ωB97M-V//ωB97X-D3(BJ) gives the gas-phase dissociation Ga(O2CH)3 → Ga(O2CH)2 + O2CH (remark: not checked against measurements) a bond dissociation energy (BDE) at 0 K of 4.63 eV. r2SCAN ΔSCF on r2SCAN+rVV10 geometries gives a C atom (bonded to H and 2 C; C-C 1.36 to 1.47 Å; one of 2 alike) of intact adsorbed MgCp2 on O-covered Ir(111) (0.25 ML, fcc sites, 2×2) (adsorption density 0.98 nm⁻²) (remark: its lab check passed, but had no case like this; partly dissociated, with a bond stretched by over 18%) a C 1s BE (vs. E$_F$, one-point calibration to experiment) of 283.43 eV. DFT-r2SCAN predicts that interstitial Mo in 3C-SiC (F-43m) (remark: this charge state isn't settled) has a d$_{NN}$(Mo–C) at q = +2 of 2.00 angstrom. HSE06 on r2SCAN geometries predicts that an In atom (bonded to 5 O; 2.74 Å from the defect) at an O vacancy (charge +2; the missing O was bonded to 3 In; nearest metals In at 2.3 Å, In at 2.5 Å, In at 2.7 Å, In at 3.2 Å and Ga at 3.5 Å) in InGaZnO$_4$ (amorphous, quench rate = 270 K/ps) (remark: such values missed their lab check, which had only other elements; a learned potential made the glass) has a ¹¹⁵In NQCC (C_Q) of -172 MHz.